## trigonal B$_2$Al$_4$P$_5$As [P3m1]
r2SCAN results
lowest optical phonon at the zone centre (negative if imaginary): 62.34 cm⁻¹

## trigonal Ga$_4$N$_2$AsSb [P3m1]
PBEsol results
formation energy: -0.12 eV per atom

## orthorhombic intermetallic BaCuZn$_2$Ga [Imm2]
MACE-MPA-0 (machine-learned potential) results
shear modulus (Hill average): 12.85 GPa
Young's modulus (Hill average): 34.86 GPa
Poisson's ratio (Hill average): 0.356
longitudinal speed of sound in a polycrystal: 3.078 km/s
transverse speed of sound in a polycrystal: 1.454 km/s
elastic Debye temperature: 174.1 K

## MgZn3Se4 [P-43m]
r²SCAN+D4 results
remark: without LO-TO splitting
highest zone-center phonon: 306 cm⁻¹

## CsGeAs [P3m1]
PBEsol+D3 results
lowest optical phonon at the zone centre (negative if imaginary): 67.51 cm⁻¹

## trigonal HfMo$_3$C$_2$N$_2$ [P$\bar{3}$m1]
MACE-MPA-0 (machine-learned potential) results
lowest optical phonon at the zone centre (negative if imaginary): 54.41 cm⁻¹

## α-Pt$_2$Si, +1.2% biaxial strain in the (100) plane
r2SCAN results
calculated band gap: 0.00 eV

## InSbTe4 [C2/m]
TM results
calculated band gap: 0.00 eV

## tetragonal intermetallic RhPtAl$_2$ [I4/mmm]
r²SCAN+SOC results
density of states within about 0.2 eV of the Fermi level: 0.244 states/eV per atom
mean Fermi velocity: 8.994 10⁵ m/s

## tetragonal OI$_2$ [I4$_1$/amd]
r²SCAN+D3(BJ) results
density of states within about 0.4 eV of the Fermi level: 0.597 states/eV per atom

## Ba2CrTaO6 [Fm-3m]
Hartree-Fock results
remark: not the ground state
magnetic moment: 0.30 μB per atom

## orthorhombic Hg$_2$TiSe$_2$S$_2$ [Fmm2]
mTASK results
calculated band gap: 1.27 eV